First-principles data

Within r2SCAN, BaSr4O5 in No. 164 is found to have a calculated smallest direct gap of 3.58 eV.

Within HSE06, La6PtI10 in P-1 is found to have a calculated smallest direct gap of 0.67 eV.

Within HSE06, Hg5CdTe2S4 in No. 5 is found to have a calculated smallest direct gap of 0.36 eV and a bandgap calculated with spin–orbit coupling (SOC) of 0.27 eV.

K3TaS4 in No. 62 was studied in r2SCAN+rVV10, where its calculated smallest direct gap equals 3.09 eV.